Simulation summary

## ZrSi [Immm]
r²SCAN results
mean specific surface energy of the Wulff polyhedron: 1.34 J/m2
area fraction of the dominant facet family in the Wulff shape: 40 %
flatness of the Wulff construction: 1.47
Wulff shape elongation: 1.03
sphericity of the Wulff shape: 0.84
E$_f$ of a 5 nm nanoparticle: -0.719 eV/atom

## ordered Hf$_{0.5}$Zr$_{0.5}$O$_2$ [P$\bar{1}$]
r²SCAN results
mean specific surface energy of the Wulff polyhedron: 1.33 J/m2
area fraction of the dominant facet family in the Wulff shape: 26 %
flatness of the Wulff construction: 1.12
Wulff shape elongation: 1.08
sphericity of the Wulff shape: 0.88
E$_f$ of a 5 nm nanoparticle: -3.640 eV/atom

## GaW$_{17}$Ta$_5$Te [I4mm]
r²SCAN results
mean specific surface energy of the Wulff polyhedron: 0.47 J/m2
area fraction of the dominant facet family in the Wulff shape: 89 %
flatness of the Wulff construction: 15.74
Wulff shape elongation: 1
sphericity of the Wulff shape: 0.34

## CsZn2ScS4 [P-3m1]
r2SCAN+rVV10 results
mean specific surface energy of the Wulff polyhedron: 0.54 J/m2
area fraction of the dominant facet family in the Wulff shape: 59 %
flatness of the Wulff construction: 1
Wulff shape elongation: 1.06
sphericity of the Wulff shape: 0.89
E$_f$ of a 5 nm nanoparticle: -1.356 eV/atom

## Ga$_{12}$La$_5$SrBa$_2$ [R$\bar{3}$m]
r2SCAN+rVV10 results
mean specific surface energy of the Wulff polyhedron: 0.73 J/m2
area fraction of the dominant facet family in the Wulff shape: 56 %
flatness of the Wulff construction: 2.52
Wulff shape elongation: 1
E$_f$ of a 5 nm nanoparticle: -0.507 eV/atom

## LaO(O2) [Cmcm]
r²SCAN results
mean specific surface energy of the Wulff polyhedron: 0.56 J/m2
area fraction of the dominant facet family in the Wulff shape: 47 %
flatness of the Wulff construction: 2.37
Wulff shape elongation: 1.19
sphericity of the Wulff shape: 0.78
E$_f$ of a 5 nm nanoparticle: -2.231 eV/atom

## Cs2Sc18S21 [P-62m]
r2SCAN+rVV10 results
mean specific surface energy of the Wulff polyhedron: 0.61 J/m2
area fraction of the dominant facet family in the Wulff shape: 55 %
flatness of the Wulff construction: 2.34
Wulff shape elongation: 1
sphericity of the Wulff shape: 0.77
E$_f$ of a 5 nm nanoparticle: -2.002 eV/atom

## CsTb$_7$Ni$_4$Cu$_{12}$Si$_{14}$Bi$_2$ [P4/mmm]
r²SCAN results
mean specific surface energy of the Wulff polyhedron: 0.58 J/m2
area fraction of the dominant facet family in the Wulff shape: 74 %
flatness of the Wulff construction: 5.36
Wulff shape elongation: 1
sphericity of the Wulff shape: 0.60
E$_f$ of a 5 nm nanoparticle: -0.511 eV/atom

## Cs7In8Sb8As3Te [P21]
r2SCAN+rVV10 results
mean specific surface energy of the Wulff polyhedron: 0.38 J/m2
flatness of the Wulff construction: 1.33

## Cs3Ga2BTe2S4 [C2/c]
r2SCAN+rVV10 results
mean specific surface energy of the Wulff polyhedron: 0.21 J/m2
area fraction of the dominant facet family in the Wulff shape: 30 %
flatness of the Wulff construction: 1.11
Wulff shape elongation: 1.81
sphericity of the Wulff shape: 0.88
E$_f$ of a 5 nm nanoparticle: -0.951 eV/atom

## Cu2Si2O5 [P2/c]
r2SCAN+U+rVV10 results
remark: with most of the surface rearranged
mean specific surface energy of the Wulff polyhedron: 0.78 J/m2
area fraction of the dominant facet family in the Wulff shape: 55 %
flatness of the Wulff construction: 2.54
Wulff shape elongation: 1.12
sphericity of the Wulff shape: 0.77
E$_f$ of a 5 nm nanoparticle: -2.065 eV/atom

## AlTaO4 [P42/n]
r²SCAN results
mean specific surface energy of the Wulff polyhedron: 0.55 J/m2
area fraction of the dominant facet family in the Wulff shape: 45 %
flatness of the Wulff construction: 1
Wulff shape elongation: 2.61
sphericity of the Wulff shape: 0.84
E$_f$ of a 5 nm nanoparticle: -2.985 eV/atom

## Ti$_8$C$_2$N$_3$ [R$\bar{3}$m]
r²SCAN results
mean specific surface energy of the Wulff polyhedron: 2.00 J/m2
area fraction of the dominant facet family in the Wulff shape: 94 %
flatness of the Wulff construction: 1.02
Wulff shape elongation: 1
sphericity of the Wulff shape: 0.83
E$_f$ of a 5 nm nanoparticle: -1.096 eV/atom

## CaLa2O2 [I4/mmm]
r²SCAN results
mean specific surface energy of the Wulff polyhedron: 0.49 J/m2
flatness of the Wulff construction: 1.31
Wulff shape elongation: 1
sphericity of the Wulff shape: 0.88
E$_f$ of a 5 nm nanoparticle: -2.302 eV/atom

## MoAc$_6$O$_{12}$ [R$\bar{3}$]
r²SCAN results
mean specific surface energy of the Wulff polyhedron: 0.61 J/m2
area fraction of the dominant facet family in the Wulff shape: 68 %
flatness of the Wulff construction: 1
Wulff shape elongation: 1.13
sphericity of the Wulff shape: 0.88
E$_f$ of a 5 nm nanoparticle: -3.272 eV/atom

## Ta$_2$Sr$_2$O$_7$ [Cmc2$_1$]
r²SCAN results
mean specific surface energy of the Wulff polyhedron: 0.91 J/m2
area fraction of the dominant facet family in the Wulff shape: 45 %
flatness of the Wulff construction: 1.95